Simulation summary

BaZnGa (P-6m2) by r2SCAN+rVV10 → ⟨γ⟩_Wulff 0.74 J/m2, flatness of the Wulff polyhedron 1, crystal elongation from the Wulff construction 1, sphericity Ψ of the equilibrium particle shape 0.94, formation energy of a 5 nm nanoparticle -0.198 eV atom⁻¹